At the r2SCAN+SOC + Boltzmann transport with a constant mean free path level, LaPtSn (No. 189) (r2SCAN structure) (remark: the same calculation in r2SCAN missed its lab check; the mean Hall coefficient's sign depends on the scattering that is assumed; so anisotropic that a polycrystal's value can lie far from the mean) shows an ordinary weak-field Hall coefficient at 295 K (negative if electron-like) (field along a) of -2.79 ×10⁻¹⁰ m³/C, an ordinary weak-field Hall coefficient at 295 K (negative if electron-like) (field along c) of -14.8 ×10⁻¹⁰ m³/C and an ordinary weak-field Hall coefficient at 295 K (negative if electron-like) (averaged over directions) of -6.79 ×10⁻¹⁰ m³/C.
According to transition-state theory with Eckart tunneling on PW6B95-D3(BJ)//ωB97X-D3(BJ), the gas-phase protolysis MoBr4 + HI → MoBr3I + HBr (remark: the same calculation in ωB97M-V missed its lab check on rates) has a log10 of the rate constant in cm³ molecule⁻¹ s⁻¹ (100 °C, high-pressure limit) of -20.3, a log10 of the rate constant in cm³ molecule⁻¹ s⁻¹ (200 °C, high-pressure limit) of -18.7, a log10 of the rate constant in cm³ molecule⁻¹ s⁻¹ (300 °C, high-pressure limit) of -17.7 and a log10 of the rate constant in cm³ molecule⁻¹ s⁻¹ (400 °C, high-pressure limit) of -16.9.
At the harmonic transition-state theory on rev-vdW-DF2 level, the elementary step Ti(NH2)I* → Ti(NH)I* + H* at the N/Ti-terminated (100) surface of TiN (remark: this method missed its lab check on barriers; the barrier may be too low, as DFT didn't follow the whole path) shows a log10 of the forward rate constant in s⁻¹ (200 °C) of 5.9, a log10 of the forward rate constant in s⁻¹ (300 °C) of 7.1, a log10 of the forward rate constant in s⁻¹ (400 °C) of 8.0 and a log10 of the backward rate constant in s⁻¹ (300 °C, per site at unit coverages) of 11.2.
According to B3LYP-D4/C-PCM with no outer waters, aqueous [TiCl(OH)4]⁻ (trigonal bipyramidal, singlet) has a O-H bond length of the most positive H of 0.970 Å, a zero-point energy of 133.1 kJ/mol and a coordination number of Ti of 5.
At the LDA level, the perovskite compound NaTaO3 ((001) film at -3% biaxial strain, space group Pna21, pseudocubic axes a ≤ b) (remark: the same calculation in r2SCAN+rVV10 missed its lab check; the cell is polar, so this may be a frozen ferroelectric's response; r2SCAN+rVV10 missed a lab check of how strain shifts anatase's soft mode; the soft mode is very sensitive to the pseudopotentials) shows a soft-mode frequency along a of 99 cm-1, a soft-mode frequency along b of 99 cm-1, a soft-mode frequency along c of 64 cm-1, a soft-mode share of the ionic permittivity along a of 0.25, a soft-mode share of the ionic permittivity along b of 0.25 and a soft-mode share of the ionic permittivity along c of 0.66.
At the optB88-vdW//rev-vdW-DF2 level, PH* → H* + P* on the Si-terminated PtSi(011) surface (b < a < c setting) (remark: not checked against measurements) shows a reaction energy (each species adsorbed separately) of -0.26 eV.
According to HSE06 + Boltzmann transport with a constant mean free path, CaAuAl (No. 62) (r2SCAN structure, axes b < a < c) (remark: the same calculation in r2SCAN missed its lab check) has an ordinary weak-field Hall coefficient at 295 K (negative if electron-like) (field along a) of 0.357 ×10⁻¹⁰ m³/C, an ordinary weak-field Hall coefficient at 295 K (negative if electron-like) (field along b) of -0.776 ×10⁻¹⁰ m³/C, an ordinary weak-field Hall coefficient at 295 K (negative if electron-like) (field along c) of 0.086 ×10⁻¹⁰ m³/C and an ordinary weak-field Hall coefficient at 295 K (negative if electron-like) (averaged over directions) of -0.111 ×10⁻¹⁰ m³/C.
At the CCSD(T)//PBE0-D3(BJ) level, the gas-phase reaction [CuCl]2 → 2 CuCl (remark: not checked against measurements) shows a dissociation enthalpy at 298 K of 222.9 kJ/mol.
According to r2SCAN, an O atom (bonded to 3 In; 3.92 Å from the defect) at interstitial H (charge -1; as H on metal; nearest metals In at 1.9 Å, In at 1.9 Å, In at 2.6 Å, In at 2.6 Å and In at 3.8 Å) in In2O3 in the amorphous phase (remark: such values missed their lab check; a learned potential made the glass; usually not the lowest form at this charge) has a quadrupole coupling C_Q of ¹⁷O of 5.32 MHz and a field-gradient asymmetry η of 0.31.
At the r2SCAN+rVV10 level, vacancy-compensated Ba-doped Pca2₁ Hf0.5Zr0.5O2, Ba on 3.12% of cation sites and vacancies on 1.56% of O sites ((111) film at +3% biaxial strain, one quasi-random Zr16Hf15BaO63 cell) (remark: not checked against measurements) shows a lattice constant a of 5.342 Å, a lattice constant b of 5.110 Å and a lattice constant c of 5.138 Å.
According to HISS, a regular silicon-silicon bond near the interface of SiO2 on Si0.5Ge0.5(001) biaxially strained to match silicon (1.6 Å into the Si0.5Ge0.5 from interface 1, total charge 0, reaction: among the atoms of Si-Si + H2O, a step that breaks Si-Si and O-H and forms Si-O, Si-H and Si-O) (remark: one path at one site in one model; a more direct path may be much lower; not checked against measurements) has an energy of the transition state relative to the neutral site alone and H2O in the gas of 2.65 eV.
At the r2SCAN ΔSCF on r2SCAN+rVV10 geometries level, a C atom (in CH3; bonded to 3 H, and to 3 Mo of the surface) of reacted AlHMe2 (split into CH3Al (on Mo), H (on Mo) and CH3 (on Mo)) on bare Mo(110) surface (coverage 0.89 per nm²) (remark: not checked against measurements; other products may be lower) shows a core-level C 1s binding-energy shift (relative to C bonded to 3 H and Al in gaseous AlHMe2, after adding the adsorbate-free surface's work function) of -0.83 eV, an initial-state part of the C 1s shift (relative to C bonded to 3 H and Al in gaseous AlHMe2, after adding the adsorbate-free surface's work function) of 2.41 eV and a final-state (screening) part of the C 1s shift (relative to C bonded to 3 H and Al in gaseous AlHMe2, after adding the adsorbate-free surface's work function) of -3.24 eV.
At the PBE0-D3(BJ)//ωB97X-D3(BJ) level, gaseous ZnCl(NEt2) (name: chloro(diethylamido)zinc) (remark: not checked against measurements) shows a vertical ionization energy of 7.74 eV, an adiabatic ionization energy of 7.54 eV, an adiabatic electron affinity of 0.45 eV and an anion vertical detachment energy of 1.76 eV.
According to rev-vdW-DF2, the band of the antisymmetric C-H stretch of CH3 bonded to N (the 2nd highest in wavenumber of 3 such; one mode per cell) at the reacting site after the step O-H* + Hf(NEtMe)4 → O-Hf(NEtMe)3* + HNEtMe on Ge(100)-(2×1), with one OH and one H on each dimer, and every OH on the same side of the row (1.3 nm² cell) (remark: the product may have lower forms) has a harmonic wavenumber of 2969 cm-1.
According to scalar-relativistic MP2, the Fe + La system (two neutral atoms in free space) (lowest electronic state found, relative to the separate atoms) (remark: not checked against measurements; far from CCSD(T), as second order isn't enough) has an interaction energy (1.3 Å apart) of 23.72 eV and an interaction energy (1.4 Å apart) of 10.62 eV.
At the ωB97M-V//ωB97X-D3(BJ) level, the gas-phase proton-transfer reaction Zn(CH3)2 + CH3OH → Zn(CH3O)(CH3) + CH4 (remark: this method missed its lab check on activation energies) shows an activation enthalpy at 298 K (from separated reactants, singlet path) of 67.5 kJ/mol.